Simulation summary

formula	space group	system	method	mean distance from H to 2 Be neighbours (for the defect's H, 104-site cell, one k-point) [Å]	bond length F-Be (the shortest at the defect, 104-site cell, one k-point) [Å]
wurtzite BeO	P6$_3$mc	H–F complex (H$_\text{i}$–F$_\text{O}$), q = -2, point group Cs	HSE06 at r2SCAN's lattice	1.409	1.461